Simulation summary

triclinic CaAsP2 (P-1, triclinic) by r2SCAN -> color coordinate L* 67, CIE a* 0.00, colour coordinate b* -2, C* value in CIELAB color space 2
monoclinic La6RuPt2 (P21/c, monoclinic) by r2SCAN -> minimum lanthanum–ruthenium bond distance d_min 2.75 Å, minimum lanthanum–platinum bond distance d_min 2.95 Å
tetragonal Pd5InBi (P4/mmm, tetragonal) by r2SCAN -> electric field gradient Vzz at In -1.25 ×10²¹ V/m², electric field gradient asymmetry η at the indium nucleus 0.00, In quadrupolar coupling constant CQ (absolute value) 23.3 MHz, frequency of the uppermost In NQR line 3.88 MHz, electric field gradient Vzz at Bi -23.3 ×10²¹ V/m², electric field gradient asymmetry η at the bismuth nucleus 0.00
rhombohedral Ba2MnPdO6 (R-3m, rhombohedral) by r2SCAN+U -> barium 5p occupation number per atom 5.9, Ba 5p-band center vs. VBM (occupied states) -10.72 eV, manganese 3d occupation number per atom 4.8, Mn 3d-band center vs. VBM (occupied states) -4.07 eV, palladium 4d occupation number per atom 7.9, Pd 4d-band center vs. VBM (occupied states) -4.12 eV
rhombohedral Zr2CSe (R3m, rhombohedral) by r2SCAN -> atomic volume 16 Å³/atom
SrSiH (R-3m) by r2SCAN -> imaginary part of the interband dielectric function at 0.5 eV 0.36, imaginary part of the interband dielectric function at 0.75 eV 0.95, imaginary part of the interband dielectric function at 1 eV 0.64, imaginary part of the interband dielectric function at 1.25 eV 5.0, imaginary part of the interband dielectric function at 1.5 eV 7.0, imaginary part of the interband dielectric function at 2 eV 6.5
monoclinic PdCu6Zn2 (C2/m, monoclinic) by r2SCAN -> C46 1.5 GPa
triclinic ZnHPO4·H2O (P-1, triclinic) by r2SCAN+rVV10 -> average atomic basin volume of zinc from Bader analysis 8.9 Å^3, average atomic basin volume of hydrogen from Bader analysis 1.7 Å^3, average atomic basin volume of phosphorus from Bader analysis 2.8 Å^3, average atomic basin volume of oxygen from Bader analysis 15.2 Å^3